Calculated properties

In4PtRh3 in #139 | r²SCAN | reflectance (450 nm) 39 % | reflectance (550 nm) 46 % | reflectance (633 nm) 48 % | reflectance (650 nm) 49 %
C3H7ClFN in #14 | HSE06 | calculated least direct gap 6.97 eV | calculated band gap with spin-orbit coupling 6.95 eV